Simulation summary

We ran DFT-r2SCAN on tetragonal sodium titanium bismuth oxide Na₂Ti₂Bi₂O (I4/mmm, no. 139) and found that its atomic volume is 21.3 Å3/atom.